InAlN2 (Pmc21); PBE0; calculated min. direct gap 3.204 eV; vs lab value: Al0.5In0.5N (alloy, wurtzite, P63mc): optical gap = 2.56 eV (film, sputtered on sapphire, degenerate n-type 10^20-10^21 cm-3, Burstein-Moss shifted)
Bi2CuKO2Se2 (P-4m2, #115), in the AgCuBi2O2Se2 lattice; sX-LDA; calculated min. direct gap 2.085 eV